DFT-r2SCAN run on monoclinic hafnium(IV) oxide, hydrogen–vacancy complex (H_i–V_O), charge state +1, 3-fold coordinated O site, C1 symmetry (remark: the H fills the vacancy) finished: ⟨d(H–Hf)⟩ over 2 Hf neighbors of the defect H = 2.136 Å, net μ_spin = 0 μB